Computed values

| compound | system | theory | remark | energy relative to the AbBcA BcCaB stacking [meV per unit cell] | interlayer distance between facing atomic planes [Å] |
|---|---|---|---|---|---|
| bilayer of α-In2Se3-type In2Te3 (fourfold side down) midway between AbBcA BcCaB and AbBcA CaAbC stacking | registry given bottom first, anions in caps | rev-vdW-DF2 | not checked against measurements; rough, as the gap is nearly or fully closed; a layer's own planes slip at some shifts, so it may keep its form only by symmetry; sensitive to the choice of valence shells | 41.07 | 3.292 |
| bilayer of α-In2Se3-type Al2Te3 (fourfold side down) in AbBcA CaAbC stacking | registry given bottom first, anions in caps | optB86b-vdW | not checked against measurements; rough, as the gap is nearly or fully closed; sensitive to the choice of valence shells | 8.84 | 3.466 |
| bilayer of α-In2Se3-type Ga2Te3 (fourfold side down) in AbBcA AbBcA stacking | registry given bottom first, anions in caps | rev-vdW-DF2 | not checked against measurements; rough, as the gap is nearly or fully closed; a layer's own planes slip at some shifts, so it may keep its form only by symmetry; sensitive to the choice of valence shells | 121.40 | 4.122 |